First-principles data

Q: What does PBE0+SOC give for Ga₅N₂As₃ in R3m, no. 160 (at p = 3 GPa)?
A: The mean atomic volume is 17.4 A^3/atom.

Q: What does SevenNet-l3i5 (machine-learned potential) give for Ti4Ag in I4/mmm?
A: The bulk modulus is 107 GPa.